According to r²SCAN, HgMg₃Se₃Te (space group P3m1, #156) (+2.4% biaxial strain in (11-20), no Poisson relaxation) has an energy relative to the unstrained cell of 9.976 meV/atom and a mean in-plane stress, positive in tension of 2.228 GPa.
At the r2SCAN+D3(BJ) level, Ba₃As₂O₈ (space group R-3m, #166) (remark: without LO-TO splitting) shows a top optical phonon of 842 cm-1.
According to LDA, YVO₄ (space group I4₁/amd, #141) has an energy of formation of -3.38 eV/atom.
At the r2SCAN+D3(BJ) level, Cu₂HgSiSe₄ (space group I-42m, #121) shows a volume of 22.3 Å³/atom.
At the GGA-PBEsol level, AgHg₂BSe₂S₂ (space group Pmn2₁, #31) shows a bulk modulus of 66 GPa.
According to GGA-PBEsol, MgCd₄S₂Se₃ (space group R3m, #160) has a bulk modulus of 54 GPa.
At the SevenNet-0 (machine-learned potential) level, Sr₄CdAg₃In₄ (space group Pm, #6) shows an energy of formation of -0.43 eV/atom.
According to HSE, Au₃NbSe₄ (space group P-43m, #215) has a volume of 28.3 Å³/atom.
According to HSE, ZrCo₂Sb₂ (space group I4/mmm, #139) has a volume of 17.8 Å³/atom.
According to r²SCAN, Na2PbHgCl6 (space group R3) (+0.75% uniaxial strain along [1-100]) has a volume of 27.0 Å³/atom.
According to r²SCAN, RhPt (space group P4/nmm, #129) has an elastic constant C13 of 214.9 GPa, an elastic constant C33 of 385.4 GPa, an elastic constant C44 of 115.9 GPa, a Poisson's ratio (Hill average) of 0.326, a longitudinal speed of sound in a polycrystal of 4.983 km/s and a transverse speed of sound in a polycrystal of 2.534 km/s.
At the r2SCAN+rVV10 level, Cd₂Si₂BiAs₃ (space group C2, #5) shows an energy of formation of -0.05 eV/atom.